Computed values

Formula	Space group	System	Method	Remark	Ru-O bond length (most elongated bond of this type) under a tensile strain of 15% [Å]	Ru-O bond length (most elongated bond of this type) under a tensile strain of 17.5% [Å]	Ru-O bond length (most elongated bond of this type) under a tensile strain of 20% [Å]	Ru-O bond length (most elongated bond of this type) under a tensile strain of 21.2% [Å]	Ru-O bond length (most elongated bond of this type) under a tensile strain of 22.5% [Å]	Ru-O bond length (most elongated bond of this type) under a tensile strain of 23.8% [Å]
tetragonal RuO2	P42/mnm, tetragonal	rutile-type structure, uniaxial tension along [001], other stresses relaxed	r2SCAN	past the first instability in r2SCAN	2.133	2.168	2.202	2.219	2.237	2.255